Computed values

## Mn₃Fe₃Ga₂ (Pmmm, #47)
PBEsol+DMFT results
largest lasting moment of a d shell in the paramagnet: 2.220 μB
largest instantaneous moment of a d shell: 2.803 μB

## ZrTiSnS₆ (R3, #146), +2% isotropic strain within the (0001) plane
DFT-LDA results
volume: 20.7 Å³ per atom

## Cs₂ZrI₃Cl₃ (Fmm2, #42)
evGW0@r2SCAN results
computed smallest direct gap: 4.667 eV

## NiGaF₆ (R-3, #148), opposite spins on successive (0001) layers
DFT (PBEsol) results
net magnetic moment: 0.00 μB per atom

## Ti₃Mo₃C₄ (P3m1, #156)
WC results
remark: doubtful: it includes the strain energy of another functional's geometry
formation energy: -0.31 eV per atom

## Zr₂TiVS₈ (P-3m1, #164), P = 4 GPa
r2SCAN+D3(BJ) results
largest spin moment on one atom: 1.284 μB

## Sr₂CuSb (Fm-3m, #225), lattice parameters set to Sr₂AuSb values
WC results
Poisson's ratio (Hill average): 0.238
longitudinal speed of sound in a polycrystal: 3.607 km/s
transverse speed of sound in a polycrystal: 2.115 km/s
elastic Debye temperature: 226.3 K

## LiCuHgSiS₄ (I-4, #82)
PET-OMat-S+D3(BJ) (machine-learned potential) results
lowest optical phonon at the zone centre (negative if imaginary): 48.75 cm⁻¹